Computed values

With r²SCAN, we obtain for a Ga atom (with a share of the trapped electrons; neighbours O at 1.86, 1.87 and 1.94 Å; nearest metal In at 2.76 Å; 1.69 Å from the defect) at an O vacancy (charge 0; the missing O was bonded to 2 In and 2 Ga; nearest metals Ga at 1.7 Å, In at 1.8 Å, In at 2.4 Å, Ga at 2.5 Å and In at 3.3 Å) in a-InGaZnO4 at a low density of 5.53 g/cm³ (remark: a learned potential made the glass) an increase in s-electron count within the atomic sphere relative to the same atom without the defect of 0.07.